Calculated properties

| Formula | Space group | Method | Formation enthalpy [eV/atom] |
|---|---|---|---|
| YTiNbIr2 | I-4m2 | PET-OMAD-S (machine-learned potential) | -0.63 |